Calculated properties

LAK on r2SCAN geometries gives a Ga atom (bonded to 5 O; 3.19 Å from the defect) at interstitial H (charge -1; as a hydroxyl; nearest metals Ga at 2.4 Å, In at 2.8 Å, In at 3.0 Å, In at 3.2 Å and Ga at 3.2 Å) in non-crystalline In–Ga–Zn oxide with [In]:[Ga]:[Zn] = 3:2:1 (remark: such values missed their lab check; a learned potential made the glass; it may ionize in a larger cell; metals trap two of the electrons, and in HSE06 such forms are almost never as stable as charge +1; includes a lasting rearrangement of the glass; the sign means little, as η is near 1) a ⁷¹Ga quadrupole coupling C_Q (eQV_zz/h) of 23.7 MHz. r²SCAN gives a Ga atom (bonded to 4 O; 3.32 Å from the defect) at two interstitial H from a split H2 (charge 0; as one H on metal and a hydroxyl; the metals nearest to either H are In at 1.7 Å, Ga at 2.5 Å, In at 2.7 Å, In at 2.8 Å and In at 3.0 Å) in amorphous oxide of In and Ga in the atomic ratio 2:1 (remark: such values missed their lab check; a learned potential made the glass) a ⁷¹Ga quadrupole coupling C_Q (eQV_zz/h) of 25.2 MHz and an electric field gradient asymmetry parameter of 0.81. LAK on r2SCAN geometries predicts that a Ga atom (with a share of the trapped electrons; neighbours O at 1.86, 1.91 and 1.92 Å; nearest metal Ga at 2.49 Å; 1.53 Å from the defect) at an O vacancy (charge 0; the missing O was bonded to 3 Ga; nearest metals Ga at 1.5 Å, Ga at 1.5 Å, Ga at 2.4 Å, Ga at 2.9 Å and Ga at 3.3 Å) in amorphous Ga-Zn oxide (Ga:Zn = 5:1) (remark: such values missed their lab check; a learned potential made the glass) has a ⁷¹Ga quadrupole coupling C_Q (eQV_zz/h) of -20.4 MHz and an electric field gradient asymmetry parameter of 0.23. LAK on r2SCAN geometries gives a Ga atom (bonded to 5 O at 1.82 to 1.99 Å) in amorphous In-Ga-Zn oxide (In:Ga:Zn = 1:4:1) (defect-free, quenched sample 5) (remark: such values missed their lab check; a learned potential made the glass; the sign means little, as η is near 1) a ⁷¹Ga quadrupole coupling C_Q (eQV_zz/h) of -16.5 MHz. LAK on r2SCAN geometries gives a Ga atom (bonded to 4 O; 3.83 Å from the defect) at an O vacancy holding one H (charge -1; as H on metal; the missing O was bonded to 4 In; nearest metals In at 2.0 Å, In at 2.1 Å, In at 2.3 Å, In at 2.4 Å and In at 3.8 Å) in amorphous In-Ga oxide (In:Ga = 1:1) (remark: such values missed their lab check; a learned potential made the glass; it may ionize in a larger cell; metals trap two of the electrons, and in HSE06 such forms are almost never as stable as charge +1) a ⁷¹Ga quadrupole coupling C_Q (eQV_zz/h) of -23.1 MHz. HSE06 on r2SCAN geometries gives a Ga atom (bonded to 4 O; 3.92 Å from the defect) at an O vacancy holding one H (charge -1; as H on metal; the missing O was bonded to 2 In and 1 Zn; nearest metals In at 1.8 Å, In at 1.9 Å, Zn at 2.2 Å, Ga at 3.3 Å and Zn at 3.5 Å) in amorphous InGaZnO4 quenched at 3 K/ps (remark: such values missed their lab check; a learned potential made the glass; it may ionize in a larger cell; metals trap two of the electrons, and in HSE06 such forms are almost never as stable as charge +1) a ⁷¹Ga quadrupole coupling C_Q (eQV_zz/h) of 12.7 MHz. HSE06 on r2SCAN geometries gives a Ga atom (bonded to 4 O; 2.65 Å from the defect) at an O vacancy holding one H (charge +1; as H on metal; the missing O was bonded to 2 In and 2 Zn; nearest metals Zn at 1.9 Å, Zn at 2.0 Å, In at 2.2 Å, In at 2.4 Å and Ga at 3.3 Å) in amorphous In-Ga-Zn oxide (In:Ga:Zn = 5:1:3) (remark: such values missed their lab check; a learned potential made the glass) a ⁷¹Ga quadrupole coupling C_Q (eQV_zz/h) of 8.7 MHz. r²SCAN predicts that a Ga atom (bonded to 5 O; 3.72 Å from the defect) at interstitial H (charge -1; as a hydroxyl; nearest metals Ga at 2.2 Å, Ga at 2.4 Å, In at 2.7 Å, In at 3.0 Å and Ga at 3.2 Å) in amorphous oxide of In and Ga in the atomic ratio 1:5 (remark: such values missed their lab check; a learned potential made the glass; metals trap two of the electrons, and in HSE06 such forms are almost never as stable as charge +1; includes a lasting rearrangement of the glass) has a ⁷¹Ga quadrupole coupling C_Q (eQV_zz/h) of 9.8 MHz and an electric field gradient asymmetry parameter of 0.89. HSE06 on r2SCAN geometries predicts that a Ga atom (bonded to 4 O; 3.97 Å from the defect) (the lower in coupling of 2 such) at an O vacancy with one H 4.2 Å away (charge -1; as H on metal; the missing O was bonded to 4 Zn; the metals nearest to the vacant site are Zn at 1.5 Å, Zn at 1.7 Å, In at 2.1 Å, Zn at 2.7 Å and Zn at 3.3 Å) in non-crystalline In–Ga–Zn oxide with [In]:[Ga]:[Zn] = 1:1:4 (remark: such values missed their lab check; a learned potential made the glass; it may ionize in a larger cell; metals trap two of the electrons, and in HSE06 such forms are almost never as stable as charge +1) has a ⁷¹Ga quadrupole coupling C_Q (eQV_zz/h) of 9.5 MHz. r2SCAN with semicore states gives a Ga atom (bonded to 5 O at 1.83 to 2.28 Å) in amorphous oxide of Ga and Zn in the atomic ratio 1:2 (quenched sample no. 6, free of defects) (remark: such values missed their lab check; a learned potential made the glass; the sign means little, as η is near 1) a ⁷¹Ga quadrupole coupling C_Q (eQV_zz/h) of 30.7 MHz. HSE06 on r2SCAN geometries gives a Ga atom (bonded to 4 O; 2.93 Å from the defect) (the higher in coupling of 2 such) at an O vacancy holding one H (charge -1; as H on metal; the missing O was bonded to 2 Ga and 1 Zn; nearest metals Ga at 1.4 Å, Ga at 2.1 Å, Zn at 2.6 Å, Ga at 2.9 Å and Ga at 3.1 Å) in non-crystalline In–Ga–Zn oxide with [In]:[Ga]:[Zn] = 1:2:1 (remark: such values missed their lab check; a learned potential made the glass; it may ionize in a larger cell; metals trap two of the electrons, and in HSE06 such forms are almost never as stable as charge +1; the sign means little, as η is near 1) a ⁷¹Ga quadrupole coupling C_Q (eQV_zz/h) of 11.8 MHz. LAK on r2SCAN geometries predicts that a Ga atom (bonded to 5 O; 3.86 Å from the defect) at interstitial H (charge -1; as H on metal; nearest metals Zn at 1.6 Å, In at 2.4 Å, Ga at 2.9 Å, In at 3.0 Å and In at 3.0 Å) in non-crystalline In–Ga–Zn oxide with [In]:[Ga]:[Zn] = 4:1:1 (remark: such values missed their lab check; a learned potential made the glass; usually not the lowest form at this charge) has a ⁷¹Ga quadrupole coupling C_Q (eQV_zz/h) of 16.5 MHz. HSE06 on r2SCAN geometries predicts that a Ga atom (bonded to 4 O; to 5 O without the defect; 2.95 Å from the defect) at interstitial H (charge +1; as a hydroxyl; nearest metals Ga at 2.4 Å, Ga at 2.5 Å, Ga at 2.5 Å, Ga at 2.6 Å and Ga at 3.0 Å) in non-crystalline Ga2O3 (remark: such values missed their lab check; a learned potential made the glass) has a ⁷¹Ga quadrupole coupling C_Q (eQV_zz/h) of -19.2 MHz. r2SCAN with semicore states predicts that a Ga atom (bonded to 4 O at 1.83 to 1.86 Å) (the lower in coupling of 2 such) in non-crystalline In–Ga–Zn oxide with [In]:[Ga]:[Zn] = 2:3:1 (quenched sample no. 5, free of defects) (remark: such values missed their lab check; a learned potential made the glass) has a ⁷¹Ga quadrupole coupling C_Q (eQV_zz/h) of -17.1 MHz. LAK on r2SCAN geometries gives a Ga atom (bonded to 4 O at 1.81 to 1.86 Å) in non-crystalline In–Ga–Zn oxide with [In]:[Ga]:[Zn] = 2:1:1 (quenched sample no. 8, free of defects) (remark: such values missed their lab check; a learned potential made the glass) a ⁷¹Ga quadrupole coupling C_Q (eQV_zz/h) of 19.9 MHz. LAK on r2SCAN geometries gives a Ga atom (bonded to 4 O; 2.99 Å from the defect) at an O vacancy (charge +2; the missing O was bonded to 2 Ga and 1 Zn; nearest metals Zn at 1.9 Å, Ga at 1.9 Å, Ga at 3.0 Å, Zn at 3.3 Å and Ga at 3.5 Å) in amorphous oxide of Ga and Zn in the atomic ratio 2:1 (remark: such values missed their lab check; a learned potential made the glass) a ⁷¹Ga quadrupole coupling C_Q (eQV_zz/h) of 16.3 MHz. r²SCAN predicts that a Ga atom (bonded to 4 O; 3.86 Å from the defect) at interstitial H (charge -1; as a hydroxyl; nearest metals Ga at 2.5 Å, In at 2.7 Å, Ga at 2.8 Å, Ga at 3.0 Å and In at 3.1 Å) in amorphous oxide of In and Ga in the atomic ratio 1:2 (remark: such values missed their lab check; a learned potential made the glass; metals trap two of the electrons, and in HSE06 such forms are almost never as stable as charge +1) has a ⁷¹Ga quadrupole coupling C_Q (eQV_zz/h) of 23.6 MHz and an electric field gradient asymmetry parameter of 0.53. r²SCAN gives a Ga atom (bonded to 4 O; 3.11 Å from the defect) at an O vacancy with one H 2.3 Å away (charge -1; as H on metal; the missing O was bonded to 1 Ga and 3 Zn; the metals nearest to the vacant site are Zn at 1.3 Å, Ga at 1.5 Å, Zn at 2.0 Å, Zn at 2.4 Å and Zn at 3.5 Å) in amorphous oxide of Ga and Zn in the atomic ratio 1:5 (remark: such values missed their lab check; a learned potential made the glass; metals trap two of the electrons, and in HSE06 such forms are almost never as stable as charge +1) a ⁷¹Ga quadrupole coupling C_Q (eQV_zz/h) of -17.3 MHz and an electric field gradient asymmetry parameter of 0.53. LAK on r2SCAN geometries gives a Ga atom (bonded to 4 O; 3.51 Å from the defect) at an O vacancy (charge +2; the missing O was bonded to 2 In and 1 Ga; nearest metals Ga at 1.8 Å, In at 2.0 Å, In at 2.5 Å, In at 3.4 Å and Zn at 3.5 Å) in non-crystalline In–Ga–Zn oxide with [In]:[Ga]:[Zn] = 3:1:1 (remark: such values missed their lab check; a learned potential made the glass; includes a lasting rearrangement of the glass) a ⁷¹Ga quadrupole coupling C_Q (eQV_zz/h) of -16.5 MHz. r²SCAN predicts that a Ga atom (bonded to 5 O; 3.57 Å from the defect) at interstitial H (charge +1; as a hydroxyl; nearest metals In at 2.5 Å, In at 2.7 Å, In at 2.9 Å, In at 3.2 Å and In at 3.3 Å) in amorphous oxide of In and Ga in the atomic ratio 3:1 (remark: such values missed their lab check; a learned potential made the glass; the sign means little, as η is near 1) has a ⁷¹Ga quadrupole coupling C_Q (eQV_zz/h) of 20.4 MHz and an electric field gradient asymmetry parameter of 0.97.